Computed values

Calculations on Ca4FeO5(001) surface (I4/m) (9.4 Å thick) with HSE06 hybrid DFT yield a largest local magnetic moment (spin contribution) of 3.645 Bohr magnetons.